Formula  Symmetry  System  Method  Result
Cu2ZnO4  I41/amd, tetragonal  (110) in-plane biaxial strain of +2%  PBE  lattice constant a 5.494 Å; lattice constant c 11.03 Å; density 5.121 g/cm³; mean distance to the nearest neighbour 1.880 Å; shortest distance from Cu to its first shell of neighbours 1.861 Å; longest distance from Cu to its first shell of neighbours 1.866 Å
Si8CGe7  Amm2, orthorhombic  uniaxial strain ε = +2% along [100]  r2SCAN  lattice constant a 3.898 Å; lattice constant b 15.23 Å; lattice constant c 10.71 Å; density 3.892 g/cm³; mean distance to the nearest neighbour 2.277 Å; shortest distance from Si to its first shell of neighbours 1.938 Å
NbMoSe2Te2  -  sheet  PBEsol  lattice constant a 3.320 Å; lattice constant b 6.221 Å; mean distance to the nearest neighbour 2.617 Å; height between the outermost atoms 3.959 Å; shortest distance from Se to its first shell of neighbours 2.525 Å; longest distance from Se to its first shell of neighbours 2.620 Å
CaCdZn2O4  Amm2, orthorhombic  (010) in-plane biaxial strain of +1.5%  PBEsol  lattice constant a 3.486 Å; lattice constant b 7.757 Å; lattice constant c 8.787 Å; density 4.854 g/cm³; mean distance to the nearest neighbour 2.035 Å; shortest distance from Zn to its first shell of neighbours 1.981 Å
SnC3Si  R3m, rhombohedral  -  LDA  lattice constant a 3.190 Å; lattice constant c 39.17 Å; density 5.277 g/cm³; mean distance to the nearest neighbour 1.848 Å; shortest distance from Si to its first shell of neighbours 1.829 Å; longest distance from Si to its first shell of neighbours 1.950 Å
MgZn2S3  P3m1, trigonal  (0001) in-plane biaxial strain of +1%  LDA  lattice constant a 3.838 Å; lattice constant c 9.305 Å; density 3.515 g/cm³; mean distance to the nearest neighbour 2.313 Å; shortest distance from Zn to its first shell of neighbours 2.291 Å; longest distance from Zn to its first shell of neighbours 2.329 Å
Ba2TiVS6  P-3m1, trigonal  (11-20) in-plane biaxial strain of -0.75%  LDA  lattice constant a 6.547 Å; lattice constant c 5.465 Å; density 4.602 g/cm³; mean distance to the nearest neighbour 2.528 Å; shortest distance from Ti to its first shell of neighbours 2.379 Å; longest distance from Ti to its first shell of neighbours 2.385 Å
SnSi5C6  C2, monoclinic  under 15 GPa pressure  r2SCAN  lattice constant a 9.763 Å; lattice constant b 4.378 Å; lattice constant c 6.183 Å; density 4.384 g/cm³; mean distance to the nearest neighbour 1.865 Å; shortest distance from Sn to its first shell of neighbours 2.072 Å